H-covered Si$_{0.5}$Ge$_{0.5}$(100) surface (2×1, 1 H on each dimer atom), etch step (*Si)2SiF2 + HF(g) → (*Si)SiF3 + *SiH (HF breaking the Si-Si back bond; once the site has reacted with 1 HF), Si site, nearest neighbors before the step: F 1.60 Å, F 1.61 Å, Si 2.34 Å, Si 2.35 Å, bond broken: 2.35 Å, cell area: 1.22 nm² by r2SCAN+rVV10 (remark: one random arrangement of the alloy) → Si-F distance at the transition state (a bond that the reaction forms) 1.84 Å, Si-H distance at the transition state (a bond that the reaction forms) 1.82 Å, scissile F–H bond length in the transition structure 1.15 Å, TS bond distance of the Si–Si bond cleaved in the reaction 2.76 Å, TS imaginary frequency (lower bound) 796 1/cm
ScAl7N8 [Cm], Sn on Sc's site, an ordered alloy by hybrid DFT (HSE06) → r$_{min}$(Sn–N), charge state q = +1 2.02 Å, tin displacement from the lattice site in the +1 charge state 0.04 Å, r$_{min}$(Sn–N), charge state q = -1 2.11 Å, tin displacement from the lattice site in the -1 charge state 0.14 Å